Computed values

- BaGeP (space group P-6m2): HSE06 hybrid DFT calculated band gap 0.0 eV
- CuAgMnSiTe4 (space group I-4, no. 82), lattice parameters set to CuAgHgSiTe4 values: DFT-LDA (remark: doubtful: the gap is so narrow that the bands may be crossed or inverted) calculated band gap 0.1 eV
- Rb3WO3F3 (space group R3), +4.5% shear strain between [1-100] and [11-20]: r2SCAN meta-GGA calculated band gap 5.0 eV
- Mg2LaAg (space group F-43m, no. 216): MS2 calculated band gap 0.0 eV
- Sb2Al2N3P (space group P3m1, no. 156): r2SCAN meta-GGA calculated band gap 0.0 eV
- AgCuGa2S2Te2 (space group C2, no. 5): optPBE-vdW calculated band gap 0.2 eV
- LaPtSb (space group F-43m, no. 216): HSE06 hybrid DFT calculated band gap 1.0 eV
- Cs6OTe2 (space group P-3m1, no. 164): GW (G₀W₀@PBEsol) calculated band gap 2.7 eV
- Sn2GeSi5 (space group R3m, no. 160): HISS calculated band gap 0.7 eV
- GaAlNP (space group P3m1), at 1.5 GPa: HSE06 hybrid DFT calculated band gap 0.0 eV
- chalcopyrite CuGaTe2 (space group I-42d, no. 122), [110] axis strained uniaxially by -1.5%: MGGAC calculated band gap 1.4 eV [experiment: unstrained CuGaTe2 (chalcopyrite, I-42d): band gap 1.23 eV]
- sanmartinite (ZnWO4): HSE06 hybrid DFT calculated band gap 4.5 eV
- TaWMoN3 (space group R3, no. 146): vdW-DF-cx calculated band gap 0.0 eV
- Hf2TiMnAl3 (space group P6mm, no. 183), [11-20] axis strained uniaxially by +2%: HSE06 hybrid DFT (remark: doubtful) calculated band gap 0.0 eV
- BaIrF6 (space group R-3m, no. 166), biaxial ε∥ = +0.75%, (11-20) plane: AM05+SOC (remark: doubtful: the run may have ended in a false, metastable or unconverged electronic or spin state) calculated band gap 0.0 eV
- GaAlSb2 (space group R3m), +2.4% biaxial strain in the (0001) plane: CAM-B3LYP calculated band gap 2.6 eV